At the r2SCAN meta-GGA level, Cr4GeSiC2 (space group P-6m2) shows a reflectance at 450 nm of 46 %, a reflectance at 550 nm of 48 %, a reflectance at 633 nm of 51 % and a reflectance at 650 nm of 52 %.
According to r2SCAN+rVV10, In5Bi2 (space group C2/m) has a DOS at the Fermi level (SOC included) of 0.44 per eV per atom.
According to r2SCAN+U, Li3MnSbO6 (space group C2) has an average electron effective mass of 7.20 m_e.
At the r2SCAN shifted to the HSE06 gap level, CsCu2H3 (space group Cmcm) shows a refractive index n along [100] at λ = 589 nm of 2.29, a nb(589 nm) of 1.99 and a refractive index along the c axis at 589 nm of 2.58.
At the r2SCAN+rVV10 level, KYBeTe3 (space group Cmcm) shows a shortest Be–Te bond length of 2.47 Å, a shortest Y–Te bond length of 3.04 Å and a shortest K–Te bond length of 3.51 Å.
According to r2SCAN meta-GGA, Cs2KMg2F7 (space group I4/mmm) has a mean Bader charge on cesium atoms of 0.90 e, a mean Bader charge on potassium atoms of 0.89 e, a mean Bader charge on magnesium atoms of 1.79 e and a mean Bader charge on fluorine atoms of -0.90 e.
According to r2SCAN meta-GGA, Mn5FeCo6 (space group Cmmm) has a shortest Fe–Co bond length of 2.44 Å and a shortest Mn–Co bond length of 2.45 Å.
At the r2SCAN meta-GGA level, Ta8Nb5 (space group P-1) shows a N(EF) of 1.23 per eV per atom.
At the r2SCAN+U level, Sr2BiFeO6 (space group Fm-3m) shows an electron DOS mass mde of 0.29 m_e, a conduction band effective density of states Nc at 300 K of 3.9e+18 cm^-3, a separation between the lowest conduction band and the next one of the same spin of 1.26 eV, a hole effective mass mh* of 0.66 m_e, a density-of-states mass md* for holes of 1.8 m_e and an effective density of states at the valence band edge at 300 K of 5.9e+19 cm^-3.
At the r2SCAN+U level, Rb5Ce2Cl12 (space group C2/m) shows a volume per atom of 33 Å^3/atom.
At the r2SCAN+rVV10 level, AlPo (space group P6_3/mmc) shows an average electron effective mass of 0.36 m_e.
At the r2SCAN meta-GGA level, HfPdZn (space group Cmcm) shows an average QTAIM atomic volume of Hf of 14.2 Å³, an average QTAIM atomic volume of Pd of 21.6 Å³ and an average QTAIM atomic volume of Zn of 14.8 Å³.
At the r2SCAN meta-GGA level, Ru2Pt (space group I4/mmm) shows a wavelength of the reflectance dip of 430 nm and a reflectivity at the bottom of the spectral dip of 72 %.
At the r2SCAN meta-GGA level, Y3ScFe8 (space group R3m) shows a product of resistivity and electron mean free path along the least favourable axis of 17.1 ×10⁻¹⁶ Ω m² and a current spin polarisation P of 56 %.
According to r2SCAN+U, Mg2FeWO6 (space group P21/c) has a calculated minimum vertical gap between the valence and conduction bands of 1.98 eV and a calculated energy gap including spin-orbit interaction of 1.91 eV.
At the r2SCAN meta-GGA level, HfZr12Bi3 (space group Pmmm) shows a Vzz(Hf) of 5.93 ×10²¹ V/m², an asymmetry parameter η of the Hf EFG tensor of 0.68, a Hf NQCC (absolute value) of 483 MHz and a highest Hf NQR frequency of 98.4 MHz.